{"compound": "polar dissociation of an isolated AlOF molecule to AlF⁺ and O⁻ by electron impact", "method": "ωB97M-V//ωB97X-D3(BJ)", "remark": "not checked against measurements", "thermodynamic threshold energy at 0 K [eV]": 12.26}
{"compound": "gas-phase dissociative electron attachment e⁻ + CH2NHMe → NHMe⁻ + CH2", "system": "parent molecule: methylaminomethyl radical", "method": "CCSD(T)//ωB97X-D3(BJ)", "remark": "not checked against measurements", "thermodynamic threshold energy at 0 K [eV]": 3.75}
{"compound": "the gas-phase dissociative electron attachment e⁻ + ZnEt(NiPr2) → ZnEt + NiPr2⁻", "method": "ωB97M-V//ωB97X-D3(BJ)", "remark": "not checked against measurements", "thermodynamic threshold energy at 0 K [eV]": 2.33}
{"compound": "dissociative electron attachment to gas-phase AgO producing Ag⁻ and O", "method": "ωB97M-V//ωB97X-D3(BJ)", "remark": "not checked against measurements; unsure, as CCSD(T) disagrees", "thermodynamic threshold energy at 0 K [eV]": 1.01}
{"compound": "IrF4 + O⁺ + 2e⁻ channel in the electron ionization of gas-phase IrOF4", "method": "CCSD(T)//ωB97X-D3(BJ)", "remark": "not checked against measurements; some of this molecule's thresholds have a large triples correction", "thermodynamic threshold energy at 0 K [eV]": 16.25}
{"compound": "the gas-phase dissociative electron attachment e⁻ + MoOCl(OEt) → MoCl(OEt)⁻ + O", "method": "r²SCAN-D4//ωB97X-D3(BJ)", "remark": "not checked against measurements", "thermodynamic threshold energy at 0 K [eV]": 5.43}
{"compound": "the gas-phase dissociative ionization e⁻ + TiCl(OMe)2 → TiCl(OMe)⁺ + OCH3 + 2 e⁻", "method": "ωB97M-V//ωB97X-D3(BJ)", "remark": "not checked against measurements; unsure, as CCSD(T) disagrees", "thermodynamic threshold energy at 0 K [eV]": 11.65}
{"compound": "reaction MnF2(g) + e⁻ → MnF⁺(g) + F(g) + 2e⁻", "method": "B2GP-PLYP-D3(BJ)//ωB97X-D3(BJ)", "remark": "not checked against measurements", "thermodynamic threshold energy at 0 K [eV]": 13.52}
{"compound": "the gas-phase dissociative ionization e⁻ + Pd(PF3)3 → Pd(PF3)2 + PF3⁺ + 2 e⁻", "method": "PBE0-D3(BJ)//ωB97X-D3(BJ)", "remark": "not checked against measurements", "thermodynamic threshold energy at 0 K [eV]": 12.24}
{"compound": "reaction IrF(CO)2(g) + e⁻ → Ir(CO)2⁺(g) + F(g) + 2e⁻", "method": "CCSD(T)//ωB97X-D3(BJ)", "remark": "not checked against measurements; a ground state's spin is unsure", "thermodynamic threshold energy at 0 K [eV]": 13.17}
{"compound": "gas-phase dissociative ionization e⁻ + InPhCl2 → InCl2⁺ + Ph + 2 e⁻", "method": "r²SCAN-D4//ωB97X-D3(BJ)", "remark": "not checked against measurements", "thermodynamic threshold energy at 0 K [eV]": 11.04}
{"compound": "polar dissociation of an isolated MoF5(OH) molecule to MoF4(OH)⁺ and F⁻ by electron impact", "method": "PBE0-D3(BJ)//ωB97X-D3(BJ)", "remark": "not checked against measurements; a structure keeps a stray imaginary mode", "thermodynamic threshold energy at 0 K [eV]": 9.68}